monoclinic HfO<sub>2</sub>(-111) hydroxylated to 2.3 bridged and 2.3 terminal OH groups/nm², Ta atom (in C8H20N2OTa; bonded to 2 N and O, and to 2 O of the surface) of the adsorbed product of the step O-Ta(NtBu)(NEt2)2* + H2O → O-Ta(NtBu)(NEt2)(OH)* + HNEt2 (earlier: Ta(NtBu)(NEt2)3 binds at O-H and loses NEt2 as HNEt2), coverage 0.76 per nm²
functional: PBEsol ΔSCF on r2SCAN+rVV10 geometries
remark: not checked against measurements; the product may have lower forms; less sure for a transition metal in a compound
core-level Ta 4f7/2 binding-energy shift (relative to Ta bonded to 4 N in gaseous Ta(NtBu)(NEt2)3): 1.33 eV

bare θ-TaN(0001), ending in Ta, surface Ta atom (bonded to 3 N, and to Cl and Mo of the adsorbate; level with the adsorbate-free surface's top heavy atom) beside reacted MoCl5 (split into Cl2Mo (on Ta) and 3 × Cl (on Ta)), coverage 1.12 per nm²
functional: RPBE ΔSCF on r2SCAN+rVV10 geometries
remark: its lab check passed, but had no case like this; the surface is metastable, as it has a lower form; other products may be lower
Ta 4f7/2 CLS relative to the substrate component: -0.84 eV